crystal, symmetry, functional, remark, total magnetic moment per atom [μB per atom]
LaMnHfO5, C2, r2SCAN+U, the magnetic order is undecided, 0.50
Lu4Cu4O9, P21/m, r2SCAN+U, -, 0.00
LaAg3SnO5, P21/c, r2SCAN+rVV10, -, 0.00
Ti6Ge, P-6m2, r²SCAN, -, 0.02
ScS2, P2, r2SCAN+rVV10, -, 0.00
(ClF6)(BF4), P4/n, r²SCAN, -, 0.00
MnNb2O3, P4/mmm, SCAN, -, 0.00
Al2TeS5, Pmc21, r2SCAN+rVV10, -, 0.00